Calculated properties

MgCd3O4 (P-43m), +1.5% uniaxial strain along [110] / PBEsol / lowest optical phonon frequency at Γ (imaginary shown as negative): 74.85 1/cm
Cs4BeSb2 (#166) / PET-OMat-S+D3(BJ) (machine-learned potential) / lowest optical phonon frequency at Γ (imaginary shown as negative): 25.88 1/cm / average κ_L at 300 K: 0.417 W/(m·K) / lattice contribution to the thermal conductivity normal to the c axis at 300 K: 0.426 W/(m·K) / lattice contribution to the c-axis thermal conductivity at 300 K: 0.401 W/(m·K) / Tr(κ_L)/3 at 300 K with zero isotopic mass variance: 0.417 W/(m·K)
pyrochlore Sc2Si2O7, -3% biaxial strain in the (111) plane, other dimensions held / PBEsol / lowest optical phonon frequency at Γ (imaginary shown as negative): 74.12 1/cm / average high-frequency dielectric constant: 4.405 / static refractive index n(0) averaged over directions: 2.099 / optical anisotropy Δn (n_e − n_o): 0.006 [experiment: unstrained Sc2Si2O7 (thortveitite, C2/m): refractive index = 1.756 (single crystal, at 589 nm, least principal value)]
Pd3TeS3Se2 (#8) / MACE-MPA-0 (machine-learned potential) / lowest optical phonon frequency at Γ (imaginary shown as negative): 60.37 1/cm
MgPd5Se (#123) / PBEsol / lowest optical phonon frequency at Γ (imaginary shown as negative): 90.36 1/cm / phonon-limited in-plane resistivity ρ_ab at 300 K: 29.53 micro-ohm cm / phonon contribution to the c-axis resistivity at 300 K: 17.32 micro-ohm cm / total EPC strength λ: 0.241 / average distance an electron travels between collisions at 300 K: 13.37 nm
MgZn2Te3 (#36) / PBEsol / lowest optical phonon frequency at Γ (imaginary shown as negative): 38.02 1/cm
Cr3Si (Fm-3m), +1.6% uniaxial strain along [001] / LDA (remark: doubtful) / lowest optical phonon frequency at Γ (imaginary shown as negative): 167.5 1/cm
SnS2 (R-3m) / rVV10 / lowest optical phonon frequency at Γ (imaginary shown as negative): 179.9 1/cm